At the DFT-HSE06 level, the sulfur–vacancy pair in carbon (Fd-3m) (charge -1, spin 1/2, about D3d symmetry, nucleus: C with 4 C at 1.54 to 1.55 Å, 5.67 Å from the atom with the most spin, mean of 6 alike) shows an isotropic ¹³C hyperfine coupling constant of 5.32 MHz, an anisotropic ¹³C HFC A<sub>aniso</sub> (A∥ = A<sub>iso</sub> + 2A_aniso) of 0.49 MHz, an integrated spin magnetization in the atom's Voronoi volume of 0.004 electrons, a PAW-sphere s spin population of the atom of 0.001 electrons and an atomic p spin population ρ<sub>p</sub> (PAW sphere) of 0.002 electrons.
At the HSE06-D3(BJ)//r2SCAN+rVV10 with a ωB97M-V cluster correction level, the reaction SnH3* + H* → SnH2* + H2(g) (elimination from an adsorbed fragment; the group's H leaves with the other site's H) at two bonded surface atoms (Si-SnH3 and Si-H) on otherwise H-covered Si(110) (1.25 nm² cell) (remark: not checked against measurements; the path ends above the lowest product, and the step's own rise may be far lower; the path's product lies well above the lowest) shows an overall energy barrier including desorption (largest rise from any state to a subsequent one) of 2.19 eV.